Simulation summary

Task: estimate the HSE06 result for TiNb (#227).
Answer: formation energy 0.10 eV per atom

Task: estimate the HSE06 result for YN (#194).
Answer: calculated band gap 1.72 eV
In experiments on YN (Fm-3m), the band gap is 1.5 eV.

Task: estimate the PET-MAD-S 1.6 (machine-learned potential) result for HfTiGe2O8 (Cmmm).
Answer: mean lattice thermal conductivity at 300 K 14.33 W/(m K) and mean lattice thermal conductivity at 300 K with a single isotope of each element 14.49 W/(m K)

Q: What does HSE12s give for PbLaO$_2$Br (#107)?
A: The calculated band gap is 3.99 eV.